DFT results

Q: What does HSE give for WO$_2$Br$_2$ (Cc)?
A: The calculated bandgap energy is 2.1 eV.

Task: estimate the r²SCAN result for NiZr2N2 (I4/mmm).
Answer: atomic volume 12 Å³/atom

Task: estimate the r²SCAN result for WVCsO$_6$ (P4$_1$).
Answer: atomic volume 15 Å³/atom

Q: What does GGA-PBEsol give for AuScGe (P6$_3$mc)?
A: The ρ(300 K) for 8 nm × 8 nm wire is 180.1 μΩ-cm.

Q: What does at 0 K, r2SCAN give for Na2CaZrO4 (P1)?
A: The maximum r$_{ij}$^S is 38.11 pm/V, the n³r^S in the optimum orientation is 254.7 pm/V and the largest clamped electro-optic figure of merit n³r/ε with ε along the field is 5.50 pm/V.

Q: What does HSE give for HgThSbP (P3m1) (remark: without LO-TO splitting)?
A: The highest-frequency Γ mode without LO–TO splitting is 280 1/cm.

Q: What does anisotropic Eliashberg theory in PBEsol give for LiGe$_2$P$_2$ (R$\bar{3}$m)?
A: The T$_c$ (aniso. Eliashberg) is 1.4 K.

Q: What does r²SCAN give for AgMgCa (P$\bar{6}$2m)?
A: The density ρ is 3.84 g cm⁻³, the energy relative to the most stable decomposition products is 9 meV per atom, the cohesion energy is 2.48 eV atom⁻¹ and the density of states at the Fermi energy is 0.52 per eV per atom.

Task: estimate the r²SCAN result for Ga$_2$Ru$_2$CeB (P4/mmm).
Answer: atomic volume 16 Å³/atom

Task: estimate the r²SCAN result for RbCaLuCN$_2$F$_4$ (Pnma).
Answer: net magnetization 0.0 μ_B/atom

Task: estimate the r²SCAN result for Cu3Au-type Cu$_3$Pd.
Answer: electrical resistivity due to phonon scattering at 300 K in the direction of highest conductivity, calculated with r²SCAN 2.75 μΩ-cm, resistivity anisotropy ρ$_{max}$/ρ$_{min}$ (r2SCAN) 1, phonon-limited resistivity at 77 K from the Ziman formula (r2SCAN) 0.41 μΩ-cm, temperature coefficient of the phonon-limited resistivity at 300 K in r2SCAN 0.364 % per K, Drude momentum relaxation time at T = 300 K calculated with r²SCAN 34.1 fs and Drude plasma frequency calculated with r2SCAN 7.21 eV

Q: What does r2SCAN+rVV10 give for AcLaTe (I4/mmm)?
A: The density ρ is 8.01 g cm⁻³, the energy relative to the most stable decomposition products is 71 meV per atom, the cohesion energy is 4.69 eV atom⁻¹ and the density of states at the Fermi energy is 0.93 per eV per atom.